rutile TiO₂ with 2 Ti replaced by Y and 1 oxygen vacancy in a supercell of 8 formula units, energetically preferred among sampled configurations, (110) thin film coherent with IrO₂, Cm structure; DFT-PBEsol (remark: not checked against measurements; the rutile cell may be better seen as another phase, as it has trigonal-prismatic sites; the rutile cell is partly reconstructed; for one orientation of the dopants; the film keeps a shear from its dopants' order); film in-plane strain set through the basal cell parameter (positive in tension): -5.80 %; in-plane strain imposed via lattice parameter c (positive = tensile): 1.10 %
rutile TiO2 with 2 Y for Ti and 1 O vacancy in 8 formula units, lowest arrangement found, (110) film clamped to the lattice of SnO2, space group Imm2; r²SCAN+rVV10 (remark: not checked against measurements; for one orientation of the dopants; the film keeps a shear from its dopants' order); film in-plane strain set through the basal cell parameter (positive in tension): 0.20 %; in-plane strain imposed via lattice parameter c (positive = tensile): 2.05 %